First-principles data

wurtzite-phase Al$_{0.67}$Sc$_{0.33}$N(0001) layer between two molybdenum (110) contacts held at the same potential, 8 cation planes thick, ordered alloy with zigzag chains of the rarer cation, bcc Mo strained to fit the film, abrupt single-domain model, with Al in place of the metal of the electrode's first plane at its top interface, polarized away from the top interface, at the interface that the polarization points toward by r2SCAN+rVV10 (remark: not checked against measurements; an electrode reconstructed) → areal density of contacts from the film's N to the electrode's Mo 1.2 per nm², shortest length of contacts from the film's N to the electrode's Mo 2.61 Å, mean length of contacts from the film's N to the electrode's Mo 2.61 Å, areal density of contacts from the film's Al to the electrode's Mo 19.3 per nm², shortest length of contacts from the film's Al to the electrode's Mo 2.75 Å, mean length of contacts from the film's Al to the electrode's Mo 3.00 Å